{"formula": "InGa4ScN6", "sg": "Pmm2", "xc": "GFN1-xTB (tight binding)", "energy of mixing ΔE_mix (reference states: Ga5ScN6 and In5ScN6, both in space group Pmm2) [meV per atom]": -20.90}